DFT results

| Formula | Space group | Method | Remark | Energy at which direct absorption first reaches 1 per micrometre [eV] | Calculated onset energy in excess of the band gap Eg [eV] | Energy at which direct absorption first reaches 10 per micrometre [eV] | Optical absorption coefficient for vertical transitions at a wavelength of 589 nm [per μm] | Ideal PCE at 0.5 μm absorber thickness (direct transitions only) [%] |
|---|---|---|---|---|---|---|---|---|
| KNaWO2F4 | P4/nmm | r2SCAN shifted to the HSE06 gap | - | 4.50 | 0.42 | 6.12 | 0.00 | 0.0 |
| BaBe2(BO3)2 | Fddd | r2SCAN shifted to the HSE06 gap | - | 7.94 | 0.56 | 8.56 | 0.00 | 0.0 |
| C13H15N3O2S | P-1 | r2SCAN+rVV10 shifted to the HSE06 gap | - | 5.29 | 0.04 | 5.30 | 0.00 | 0.0 |
| SrGeF6 | R-3m | r2SCAN shifted to the HSE06 gap | - | 9.01 | 0.66 | 9.55 | 0.00 | 0.0 |
| C14H12N2O6Zn | C2/c | r2SCAN+rVV10 shifted to the HSE06 gap | - | 3.56 | 0.43 | 3.58 | 0.00 | 1.5 |
| Er2Au5F21 | P-1 | r2SCAN shifted to the HSE06 gap | 4f levels left out | 4.17 | 0.18 | 5.80 | 0.00 | 0.0 |
| Cs2HgBr4 | P21/c | r2SCAN+rVV10 shifted to the HSE06 gap | - | 3.69 | 0.03 | 4.07 | 0.00 | 0.6 |
| hexagonal LaCl3 | P63/m | r2SCAN+rVV10 shifted to the HSE06 gap | - | 5.82 | 0.05 | 5.91 | 0.00 | 0.0 |
| LiYMo2O8 | P-1 | r2SCAN shifted to the HSE06 gap | - | 4.78 | 0.08 | 5.03 | 0.00 | 0.0 |
| NaMg3AlMo5O20 | P-1 | r2SCAN shifted to the HSE06 gap | - | 5.33 | 0.15 | 5.56 | 0.00 | 0.0 |
| CsMn2V2O7Cl | Pma2 | r2SCAN+U shifted to the HSE06 gap | - | 3.19 | 0.03 | 3.33 | 0.00 | 2.7 |
| C4H8Br4Si | P-421c | r2SCAN+rVV10 shifted to the HSE06 gap | - | 5.54 | 0.06 | 5.80 | 0.00 | 0.0 |
| Y3BiO7 | Cmcm | r2SCAN shifted to the HSE06 gap | - | 3.23 | 0.35 | 3.86 | 0.00 | 2.4 |
| alamosite (PbSiO3) | - | r2SCAN shifted to the HSE06 gap | - | 4.64 | 0.41 | 5.17 | 0.00 | 0.0 |
| chalcopyrite LiAlTe2 | - | r2SCAN+rVV10 shifted to the HSE06 gap | - | 3.68 | 0.60 | 3.83 | 0.00 | 0.6 |
| GeO2 | Ama2 | r2SCAN shifted to the HSE06 gap | - | 6.11 | 0.39 | 6.44 | 0.00 | 0.0 |
| C17H16O4S | Cc | r2SCAN+rVV10 shifted to the HSE06 gap | - | 4.44 | 0.01 | 4.62 | 0.00 | 0.0 |
| ZnBeS2 | I-42d | r2SCAN shifted to the HSE06 gap | - | 4.78 | 0.64 | 5.29 | 0.00 | 0.0 |
| Sr4GeSe5 | I4 | r2SCAN+rVV10 shifted to the HSE06 gap | - | 3.30 | 0.25 | 3.33 | 0.00 | 2.1 |
| C20H34N2NiO4P2S4 | P-1 | r2SCAN+rVV10 shifted to the HSE06 gap | - | 3.72 | 0.16 | 4.51 | 0.00 | 0.3 |
| V2WO8 | Cm | r2SCAN shifted to the HSE06 gap | - | 3.27 | 0.60 | 3.71 | 0.00 | 2.3 |
| Sr3Ga10GeO20 | C2/m | r2SCAN shifted to the HSE06 gap | - | 4.73 | 0.18 | 5.59 | 0.00 | 0.0 |
| BeSe | P-3m1 | r2SCAN+rVV10 shifted to the HSE06 gap | - | 5.19 | 1.40 | 5.40 | 0.00 | 0.0 |
| LiBH3 | C2/m | r2SCAN shifted to the HSE06 gap | - | 6.76 | 0.53 | 6.96 | 0.00 | 0.0 |